HgCdTe2 (P3m1) by DFT (r2SCAN) -> magnetic moment per atom 0.00 μ_B/atom
(11-20)-oriented Al₂O₃ surface (R3m) by DFT (r2SCAN) -> specific surface energy 1.69 J m-2; vs measured: Al2O3 (phase not stated): mean surface energy 0.9 J/m²